Simulation summary

Crystal  Space group  System  Functional  Remark  Result
strontium yttrium oxide  Cmcm  O-site vacancy (V_O), 4c (0, 0.45, 0.25)  r2SCAN with HSE06 band edges  further charges may be stable  emission width at 300 K (hole capture at charge +1) 0.54 eV
Ag2MgSiSe3S  Cm  Ni on Mg's site  r2SCAN with HSE06 band edges  -  emission width at 300 K (hole capture at charge -1) 0.25 eV